Simulation summary

compound & space group & functional & calculated band gap [eV] & measured \\
\hline
indium selenide iodide & P3m1, #156 & HSE06 with spin-orbit coupling & 0.69 & - \\
antimony(III) bromide & P63/mmc, #194 & HSE06 & 2.96 & - \\
FeNiP4 (iron nickel phosphide) & P21, #4 & HSE06 & 1.03 & - \\
dolomite-type MgSn(BO3)2 & - & DD-r2SCANH with spin-orbit coupling & 7.70 & - \\
ThH2I2 & P-3m1 & r2SCAN+D4 & 2.72 & - \\
Y2Br2Cl & C2/m, #12 & HSE06+D3 & 1.25 & - \\
BaSn2Te2S & Imm2, #44 & HSE06 & 0.72 & - \\
AlTeBr3Cl4 & P213 & HSE06+D3 & 3.95 & - \\
Li-Y-Zn compound LiYZn2 & Fm-3m, #225 & r2SCAN & 0.00 & - \\
TaOsPt4Si (tantalum osmium platinum silicide) & P4/mmm, #123 & r2SCAN & 0.00 & - \\
Nb2NF7 & Ima2 & HSE06 & 2.89 & - \\
Br3Cl & Pmmn & HSE06 & 2.64 & - \\
CsWO3F & Cm & DD-r2SCANH with spin-orbit coupling & 4.31 & - \\
Rb2TlH3S3 & Cm, #8 & HSE06 & 2.57 & - \\
lead aluminate & Ama2, #40 & HSE06 & 4.96 & - \\
niobium(IV) oxychloride & C2, #5 & HSE06 & 1.81 & - \\
Ge2(BO3)I & P321 & r2SCAN+rVV10 & 2.83 & - \\
Mo2CoB4 (molybdenum cobalt boride) & Immm, #71 & r2SCAN & 0.00 & - \\
CaCdH & P4/nmm & r2SCAN & 0.00 & - \\
Hf5H3 (hafnium hydride) & R-3m, #166 & PBEsol & 0.00 & - \\
Cs2HfP2 (cesium hafnium phosphide) & Ibam, #72 & GW (G0W0@r2SCAN) & 1.82 & - \\
BiClF2 & P-3m1, #164 & HSE06 & 3.63 & - \\
K4CaZnO4 (potassium calcium zinc oxide) & I222, #23 & HSE06 & 3.62 & - \\
CaMgTi2O6 (calcium magnesium titanium oxide) & R3, #146 & PBE0 & 5.80 & - \\
double perovskite Cs2NaInBr6 & - & r2SCAN+rVV10 & 2.47 & - \\
Ag5SbSe4Br2 & Amm2, #38 & HSE06 & 1.17 & - \\
NiRuP4 (nickel ruthenium phosphide) & P21, #4 & HSE06 & 0.53 & - \\
Y-Mg compound YMg2 & Fd-3m, #227 & r2SCAN & 0.00 & - \\
ferroelectric KDP (monobasic potassium phosphate) & - & DD-r2SCANH & 10.37 & KH2PO4 (I-42d): optical gap = 7.0 eV (approximate one-photon absorption edge) \\
RbAcSiSe4 & P21/m, #11 & HSE06 & 3.14 & - \\
Os-Ga-Sn compound OsGa2Sn & P42/mnm, #136 & PBEsol & 0.00 & - \\
SrCdAsH & P4/nmm, #129 & HSE06 & 1.75 & - \\